Calculated properties

[r2SCAN+rVV10 with HSE06 band edges] 2H-Se₂W (P6₃/mmc, hexagonal), molybdenum-for-tungsten substitution, growth conditions chosen to minimise the dopant's formation energy, chemical potentials of -0.45 eV (Mo) and 0 eV (W) referenced to the elements (remark: not checked against measurements): formation energy with Fermi level at valence band top (charge 0) = 0.01 eV, formation energy with Fermi level in mid gap = 0.01 eV
[r2SCAN with HSE06 band edges + a polaron self-interaction correction] α-Al₂O₃ (R3̄c, rhombohedral), lanthanum-for-aluminum substitution, growth conditions chosen to minimise the dopant's formation energy, chemical potentials of -1.62 eV (La) and -0.1 eV (Al) referenced to the elements (remark: not converged with the cell's size; not checked against measurements): formation energy with Fermi level at valence band top (charge +1) = 3.47 eV
[r2SCAN+rVV10 with HSE06 band edges + a hydrogenic model with r2SCAN's band mass] alpha-OSn (P4/nmm, tetragonal), antimony-for-tin substitution, growth conditions chosen to minimise the dopant's formation energy, chemical potentials of -0.02 eV (Sb) and 0 eV (Sn) referenced to the elements (remark: an unsure finite-size correction; not checked against measurements): formation energy with Fermi level at valence band top (charge 0) = 1.06 eV
[r2SCAN with HSE06 band edges] ferroelectric LiNbO₃, chromium interstitial defect, under the most favourable growth conditions for the dopant, Δμ_Cr = -0.8 eV relative to the elemental phase (remark: a lower state may be missing; not checked against measurements): formation energy with Fermi level at valence band top (charge +2) = -6.33 eV
[r2SCAN with HSE06 band edges] cubic diamond (C), selenium at a substitutional site, growth conditions chosen to minimise the dopant's formation energy, chemical potentials of 0 eV (Se) and 0.12 eV (C) referenced to the elements (remark: not converged with the cell's size; an unsure finite-size correction; not checked against measurements): formation energy with Fermi level at valence band top (charge +2) = 8.04 eV, formation energy with Fermi level in mid gap = 13.34 eV
[r2SCAN with HSE06 band edges] cubic O₃SrTi, hafnium-for-titanium substitution, growth conditions chosen to minimise the dopant's formation energy, chemical potentials of -9.84 eV (Hf) and -8.87 eV (Ti) referenced to the elements (remark: not checked against measurements): formation energy with Fermi level at valence band top (charge 0) = 0.35 eV, formation energy with Fermi level in mid gap = 0.35 eV
[r2SCAN with HSE06 band edges] tetragonal O₃PbTi (P4mm, tetragonal), zirconium-for-lead substitution, growth conditions chosen to minimise the dopant's formation energy, chemical potentials of -5.86 eV (Zr) and 0 eV (Pb) referenced to the elements (remark: not checked against measurements): formation energy with Fermi level at valence band top (charge +2) = -2.62 eV, formation energy with Fermi level at valence band top (charge +1) = 0.18 eV, formation energy with Fermi level in mid gap = 0.44 eV
[r2SCAN+rVV10 with HSE06 band edges] In4AsP3 (P-43m), interstitial W, an ordered alloy, in the growth that favours it most, with chemical potentials relative to the elements of -0.17 eV for W (remark: a lower state may be missing; an unsure finite-size correction; not checked against measurements): formation energy with Fermi level at valence band top (charge +4) = 3.19 eV